Formula  Symmetry  Method  Remark  Result
BiSc₃Te₂  I4/mmm  DFT-HSE06  -  theoretical energy band gap 0.0 eV
NaAcOSe  P4/nmm  DFT-r2SCAN  -  principal component of the electric field gradient at the oxygen site 0.22 ×10²¹ V/m²; EFG asymmetry parameter η at the O site 0.00; magnitude of e²qQ/h at the O site 0.138 MHz; maximum oxygen nuclear quadrupole resonance (NQR) frequency 0.041 MHz; principal component of the electric field gradient at the selenium site 0.48 ×10²¹ V/m²; EFG asymmetry parameter η at the Se site 0.00
FeAgZn₆  P4/mmm  DFT-r2SCAN  metallic, and in good metals electrons carry most of the heat  B/G 2.85; speed of sound (longitudinal) 4.39 km/s; speed of sound (transverse waves) 2.15 km/s; mean sound velocity vm 2.41 km/s; Debye temp. 298 K; κ_min 0.83 W m⁻¹ K⁻¹
Y4Fe4In  C2/m  DFT-r2SCAN  -  ρλ product along the least favorable axis 38.2 ×10⁻¹⁶ Ω m²
InF  P6₃/m  DFT-r2SCAN  -  r2SCAN band gap before spin-orbit correction 1.20 eV
C₁₃H₂₁Cl₂Ir  P1̄  r2SCAN+rVV10  -  occupied Cl 3p band center relative to the valence band maximum -2.43 eV
InAs₂Se₆  C2/c  DFT-HSE06  -  theoretical energy band gap 0.0 eV
Mg2CuSn  P21/m  DFT-r2SCAN  -  hyperbolic bandwidth 0.00 eV; average interband ε₂ between 800 and 2500 nm 36
UO₂(SeO₄)  P2₁/c  DFT-r2SCAN  -  energy separation ΔE to the next valence band 0.00 eV
La2Mg4IrAu  Amm2  DFT-r2SCAN  -  mean net atomic charge of La from Bader analysis 1.22 e; mean net atomic charge of Mg from Bader analysis 1.02 e; mean net atomic charge of Ir from Bader analysis -3.64 e; mean net atomic charge of Au from Bader analysis -2.88 e
LiSiH₆I  P1  r2SCAN+rVV10  -  me* 0.57 m₀
Cu₂CdSiS₄  Pmn2₁  r2SCAN shifted to the HSE06 gap  -  refractive index in the long-wavelength limit 2.49; high-frequency relative permittivity 6.19; index of refraction at 589 nm 2.64; double refraction at long wavelengths 0.055; optical anisotropy Δn (589 nm) 0.069; lowest photon energy with direct absorption coefficient α_dir ≥ 1 μm⁻¹ 2.51 eV
RbCoRuCl₆  C2  r2SCAN+U+rVV10  -  theoretical energy band gap 0.6 eV
PbUF₇  P1̄  r2SCAN+rVV10  -  U–F nearest-neighbor distance 2.07 Å; Pb–F nearest-neighbor distance 2.28 Å
NiTi₂O₅  C2/c  r2SCAN+U  -  antiferromagnetic transition temperature 7.2 K; molecular-field ordering temperature 9.6 K; Weiss temperature -11 K; magnon band width 2.7 meV; highest magnon speed 1.3 km/s; slowest magnon speed 0.94 km/s
Ni₅RhZn₄  P4/mmm  DFT-r2SCAN  -  imaginary part of the interband dielectric function at 0.5 eV 108; imaginary part of the interband dielectric function at 0.75 eV 43; imaginary part of the interband dielectric function at 1 eV 34; imaginary part of the interband dielectric function at 1.25 eV 29; imaginary part of the interband dielectric function at 1.5 eV 26; imaginary part of the interband dielectric function at 2 eV 19